GGA-PBEsol run on MoTa2O8 (Cmm2, No. 35), shear strain of +6.75% between the [010] and [001] directions finished: shear stress σs = 3.719 GPa